Simulation summary

Compound & Space group & Case & Functional & Remark & Result \\
\hline
hexagonal GeO2 & - & P-Y pair (P_Ge–Y_Ge), charge +1, spin 1/2, about C1 symmetry, nucleus: Ge with 4 O at 1.73 to 1.81 Å, 1.81 Å from the atom with the most spin & DD-PBE0 on HSE06 geometries & a lower, rearranged state exists; the isotropic part lacks core polarization & isotropic component of the germanium-73 hyperfine tensor 20.4 MHz; b(⁷³Ge) (hyperfine tensor with A∥ = a + 2b) 0.52 MHz \\
amorphous GaZnO_x (Ga/Zn = 1/1) & - & Ga atom (bonded to 4 O; 3.97 Å from the defect) at interstitial H (charge -1; as H on metal; nearest metals Zn at 1.6 Å, Zn at 1.8 Å, Ga at 2.8 Å, Zn at 2.9 Å and Zn at 2.9 Å) & LAK on r2SCAN geometries & such values missed their lab check; a learned potential made the glass; usually not the lowest form at this charge; the sign means little, as η is near 1 & NQCC C_Q for Ga-71 -21.6 MHz \\
TiSi2 & Cmcm & dissolved Zr, rich limits set by the pure elements or spontaneous vacancies, ignoring other compounds & r2SCAN & this method missed its lab check; this route is in doubt & Q (V_Ti mechanism, equilibrium, Ti-rich, from the most stable site) 8.17 eV; equilibrium activation energy for diffusion by the Ti vacancy mechanism, relative to its most stable site (Si-rich limit) 6.76 eV \\
the reaction Zr(CH3CH(CH2)CH3)F3* → Zr(CH3C(CH2)CH3)F3* + H* on Al-terminated D023-ZrAl3(110) & - & - & RPBE//rev-vdW-DF2 & this method puts whole depositions too far uphill & reaction energy with each species adsorbed separately 0.13 eV \\
polar orthorhombic (Pca21) HfO2 with Nd on 6.25% of the cation sites and compensating vacancies on 1.56% of the O sites & - & (111) film at -2% biaxial strain, one quasi-random Hf30Nd2O63 cell, lowest unconstrained path found for polarization reversal in 32 formula units & PBEsol & not checked against measurements & polarization switching barrier 29.9 meV per formula unit \\
B1 MgO & - & substitutional Hf on the Mg site (Hf_Mg), charge +1, spin 1/2, about D4h symmetry, nucleus: O with 6 Mg at 2.08 to 2.11 Å, 4.71 Å from the atom with the most spin, mean of 8 alike & PBEsol on HSE06 geometries & not a gapped ground state in this method & a_iso(¹⁷O) -9.46 MHz; uniaxial hyperfine constant b of the oxygen-17 nucleus (A∥ = a + 2b) -0.17 MHz; CQ(¹⁷O) 0.08 MHz; net spin within the atom's Voronoi cell 0.002 electrons \\
C-type Y2O3 & - & substitutional Sb on the Y site (Sb_Y), on the Y site with 6 O neighbours at a mean 2.28 Å, net spin 0 μB at charge -2 and 1 μB at charge -3 & HISS & it has rearranged away from the named sites; one charge is never the lowest (negative U); the host also self-traps holes; such values missed their lab check & vertical PL energy, valence band hole captured by the defect at q = -3 4.03 eV \\
amorphous In-Ga-Zn-O (In:Ga:Zn = 2:3:1) & - & O atom (of a hydroxyl; neighbours Ga at 2.03 Å (which has 6 O), Zn at 2.12 Å (5 O), In at 2.20 Å (6 O); H at 1.008 Å; 1.01 Å from the defect) at interstitial H (charge -1; as a hydroxyl; nearest metals Zn at 2.3 Å, Zn at 2.4 Å, In at 2.6 Å, Ga at 2.6 Å and Ga at 2.7 Å) & LAK ΔSCF on r2SCAN geometries & a learned potential made the glass; metals trap two of the electrons, and in HSE06 such forms are almost never as stable as charge +1; includes a lasting rearrangement of the glass; without the cell's charged background, about 0.2 eV higher per unit of positive charge & O 1s XPS binding energy shift vs. the mean over O atoms in the defect-free film 0.76 eV \\
reactant complex of the gas-phase silylation Sc(N(CH3)2)3 + Si2H6 → Sc(N(CH3)2)2(SiH3) + SiH3N(CH3)2 & - & singlet & PBE0-D3(BJ)//ωB97X-D3(BJ) & not checked against measurements & enthalpy change from the free reactants at 298 K -39.5 kJ mol⁻¹ \\
amorphous InGaZnO4 & - & In atom (neighbours O at 2.06, 2.08, 2.11, 2.18 and 2.18 Å; nearest metal Zn at 3.24 Å; 2.16 Å from the defect) at an O vacancy (charge +2; the missing O was bonded to 2 In and 2 Ga; nearest metals In at 2.2 Å, Ga at 2.3 Å, Ga at 2.4 Å, In at 2.7 Å and Ga at 3.3 Å) & LAK on r2SCAN geometries & such values missed their lab check, which had only other elements; a learned potential made the glass & C_Q(¹¹⁵In) 200 MHz; electric field gradient asymmetry parameter 0.89 \\
Cu2O & Pn-3m, No. 224 & H in an interstitial position (H_i), net spin 0 μB at charge +1 and 1 μB at charge 0, in a metastable form at charge 0 & HISS & such values missed their lab check & relaxation energy in charge state +1, from the equilibrium geometry of charge state 0 0.70 eV \\
bare tetragonal SrTiO3(001), SrO-ended & - & ordered monolayer of the amine C6H7N (R-NH2 → RNH2*, R = phenyl), 2.2 molecules per nm², 2 per cell & r2SCAN+rVV10 on rev-vdW-DF2 geometries & this kind of calculation missed its lab check; such changes were mostly too negative; protons moved, so the layer isn't quite the equation's product & WF shift vs. uncoated substrate (flat-band vacuum-level step) 1.04 eV \\
amorphous GaZnO_x (Ga/Zn = 1/5) & - & Zn atom (bonded to 4 O at 1.92 to 2.03 Å), defect-free, quenched sample 4 & r2SCAN with semicore states & such values missed their lab check; a learned potential made the glass & C_Q(⁶⁷Zn) 15.9 MHz \\
luzonite-type Ga3AlAs4 & - & substitutional S on the As site (S_As), an ordered alloy & HSE06 + a hydrogenic model with r2SCAN's band mass & this method missed its lab check & charge-state transition level (+/0) referenced to the VBM 1.67 eV; donor ionization energy (+/0) 0.00 eV \\
zinc-blende SiGe & F-43m, No. 216 & substitutional Ag on the Si site (Ag_Si), an ordered alloy, net spin 1 μB at charge 0 and 2 μB at charge -1 & r2SCAN & the spin is unsure & generalized coordinate change ΔQ, charge states 0/-1 2.25 amu^½ Å; maximum displacement of any atom between the q = 0 and q = -1 geometries 0.09 Å \\
(2×1)-reconstructed Si(100) surface with each dimer atom capped by a single H & - & band of the antisymmetric Si-C stretch of CH3 bonded to Si (mixed with the rock of CH3 bonded to Si; 2 modes per cell) at the reacting site after the step Si-H* + SiMe3(NMe2) → Si-SiMe3* + HNMe2, 1.2 nm² cell & PBEsol & the product may have lower forms & intensity-weighted band centre (harmonic) 671 cm⁻¹ \\
vapor-phase conversion of TiI4 and Ga(CH3)3 into Ti(CH3)I3 and Ga(CH3)2I by exchange of ligands & - & - & ωB97X-D3(BJ) & - & length of the newly formed Ti–C bond in the first product 2.01 Å; Ti–C Mayer bond order in the first product (new bond) 1.23; Ti Hirshfeld charge (first product) 0.27 e; d(Ga–I) of the new bond in the second product 2.49 Å; MBO(Ga–I) for the new bond in the second product 1.03; net charge on Ga in the second product from Hirshfeld population analysis 0.47 e \\
aqueous conversion of [Sr(C5H7O2)(OH)(H2O)5] (distorted dodecahedral, singlet, ligand bound by 2 carbonyl O) to [Sr(C5H7O2)(OH)(H2O)7] (capped square antiprismatic, singlet, ligand bound by 1 carbonyl O) & - & balanced by liquid water; ligand, in any protonation state: acetylacetonate & ωB97M-V/SMD//B3LYP-D4 with no outer waters & not checked against measurements & standard Gibbs free energy change at 25 °C 21.2 kJ mol⁻¹ \\
WF6 adsorbed on amorphous Si3N4 with 4.3 F and 4.3 NH per nm² & - & coverage 0.86 per nm², intact & r2SCAN+rVV10 & one small patch, and a learned potential made the glass; the surface is metastable, as it has a lower form; at best metastable, as a reacted form is lower in r2SCAN+rVV10 & net charge of the adsorbed species by Bader partitioning -0.26 e; vacuum level shift ΔE_vac due to adsorption 1.08 eV \\
baddeleyite-type HfO2 & - & Ti-Zr pair (Ti_Hf–Zr_Hf), charge -2, spin 1, about C1 symmetry, nucleus: Zr with 7 O at 1.96 to 2.31 Å, part of the defect, 3.91 Å from the atom with the most spin & PBEsol on HSE06 geometries & hardly checked against measurements for such a metal; the isotropic part lacks core polarization & Zr-91 spin-dipolar hyperfine constant A_dip (A∥ = A_iso + 2A_dip) 0.84 MHz \\
zinc blende GaN co-doped with 25% Zn and 25% Ge on the cation sites & - & stress-free, one quasi-random Ga24Zn12Ge12N48 cell & r2SCAN+rVV10 & - & CN_eff(N) 3.8; mean bond distance of N to its bonded neighbours 1.934 Å \\
Ru at the Σ5 (210)[001] symmetric tilt grain boundary in bcc W & - & substituting for W, 1.11 solute atoms per nm² & PBEsol + Landauer transport & the same calculation in r2SCAN missed its lab check on pure metals' clean boundaries; may not be converged & ΔRA relative to the clean boundary -0.030 fΩ m²; area-normalized resistance 1.30 fΩ m²; average reflection probability R 54.9 %; Landauer conductance per unit cross-sectional area 0.4214 ×10¹⁵ S/m² \\
bare Mo(110) & - & surface Mo atom (bonded to 10 Mo, and to Cl of the adsorbate; level with the adsorbate-free surface's top heavy atom; one of 2 alike) beside intact adsorbed AlMeCl2, coverage 0.89 per nm² & RPBE ΔSCF on r2SCAN+rVV10 geometries & its lab check passed, but had no case like this; at best metastable, as a reacted form is lower & Mo 3d5/2 BE (vs. EF, one-point calibration to experiment) 227.74 eV; Mo 3d5/2 core-level shift with respect to the substrate line -0.16 eV \\
TiC & Fm-3m, No. 225 & N bound to the C vacancy, N next to 6 Ti & r2SCAN & - & lowest of the three local vibrational mode energies of N (host atoms fixed) 64 meV; N vibrational energy ħω (middle of three modes, frozen host lattice) 64 meV; highest vibrational mode energy ħω of N (host atoms fixed) 64 meV \\
sinoite (Si2N2O) & - & substitutional F on the O site (F_O), net spin 0 μB at charge +1 and 1 μB at charge 0 & HSE06 & one charge is never the lowest (negative U); one vibration describes it poorly; such values missed their lab check & electron–phonon coupling strength (Huang–Rhys factor) in charge state +1, from the geometry of charge state 0 48; effective phonon energy ħΩ in charge state +1, along the +1/0 configuration coordinate 52 meV; effective phonon energy ħΩ in charge state 0, along the +1/0 configuration coordinate 39 meV; full width at half maximum of the emission band at 0 K for hole capture at charge 0 0.62 eV \\
zero-bias MIM junction of FE Hf0.5Zr0.5O2(001) (Pca2_1) with Mo(110) on both sides & - & 8 cation planes thick, ordered alloy, bcc Mo strained to fit the film, abrupt single-domain model, polarization counted from cubic fluorite, polarized from bottom to top, with one added O atom in the bottom electrode, one per 79 Å², neutral cell, planes counted from the interface that the polarization points away from & r2SCAN+rVV10 & not checked against measurements & DOS(EF) of cation plane 7 0.0080 per eV per cation; DOS(EF) of cation plane 8 0.15 per eV per cation \\
amorphous In-Ga-Zn-O (In:Ga:Zn = 4:1:1) & - & O atom (bonded to 4 In; 3.39 Å from the defect) at an O vacancy with one H 4.0 Å away (charge -1; as H on metal; the missing O was bonded to 4 In; the metals nearest to the vacant site are In at 1.7 Å, In at 1.9 Å, In at 2.0 Å, Zn at 3.7 Å and Ga at 3.8 Å) & r2SCAN & not checked against measurements; a learned potential made the glass; metals trap two of the electrons, and in HSE06 such forms are almost never as stable as charge +1; without the cell's charged background, about 0.2 eV higher per unit of positive charge; with the core hole its sign may differ & initial-state ΔBE(O 1s) vs. the O mean in the defect-free film 0.15 eV; O 1s binding energy shift in the initial-state approximation, relative to the same atom without the defect -0.16 eV \\
gas-phase chlorination of the Pt precursor MeCpPtMe3 by SiH2Cl2 to MeCpPtMe2Cl, with SiH2ClCH3 as coproduct & - & - & ωB97X-D3(BJ) & - & change in entropy from reactants to products at 298 K and 1 bar 3.7 J/(mol K) \\
gaseous AsMe2Ph & - & name: dimethyl(phenyl)arsine & G0W0@ωB97X-D3(BJ)//ωB97X-D3(BJ) & - & vertical ionization energy from occupied level 7 (counted from the HOMO, degenerate levels as one) 13.3 eV; vertical ionization energy from occupied level 8 (counted from the HOMO, degenerate levels as one) 13.9 eV; vertical ionization energy from occupied level 9 (counted from the HOMO, degenerate levels as one) 14.4 eV; vertical ionization energy from occupied level 10 (counted from the HOMO, degenerate levels as one) 14.6 eV; vertical ionization energy from occupied level 11 (counted from the HOMO, degenerate levels as one) 15.2 eV; vertical ionization energy from occupied level 12 (counted from the HOMO, degenerate levels as one) 16.8 eV \\
rhombohedral LaAlO3 & R-3c & Mg on Al's site next to N on O's site, charge +4, C1 symmetry, local vibrational mode: the 2nd highest of 4 found about its light atoms, mainly a stretch of O-N & r2SCAN & its lab check passed, but had no case like this & change in harmonic vibrational frequency on ¹⁵N labelling of the ¹⁴N atom of the defect -20.2 cm⁻¹; change in harmonic vibrational frequency on ¹⁸O labelling of one ¹⁶O lying 1.30 Å from the N of the defect -22.0 cm⁻¹ \\
a Si vacancy near the interface of SiO2 on Si(001) (model 3) & - & 7.6 Å into the Si from interface 1, at a site bonded to 4 Si & HSE06 & one site in one model; this method missed its lab check; includes rebonding & vertical (Franck–Condon) transition level from charge state -1 to -2, above EV of Si 1.33 eV; E_relax after vertical transition (-1 → -2) 0.38 eV; vertical (Franck–Condon) transition level from charge state -2 to -1, above EV of Si 0.80 eV; E_relax after vertical transition (-2 → -1) 0.15 eV; offset ΔQ of the potential energy minima in the configuration coordinate diagram, -1/-2 8.6 amu^½ Å \\
substrate-free Hf0.5Zr0.5O2 film with a thickness of 6 cation layers, cut parallel to the (001) plane of the polar Pca21 crystal & - & polar axis c, Hf and Zr in alternate planes, 1×2 cell, with 2 × (OH⁻ added on the positive face and H⁺ added on the negative face), doped with 2 Ga for Hf and 1 O vacancy per 53 Å² cell, dopants in the outermost cation layer at the polarization's positive face & PBEsol on r2SCAN+rVV10 geometries & not checked against measurements & E_sol per Ga (β-Ga2O3 → monoclinic HfO2) 0.073 eV per Ga \\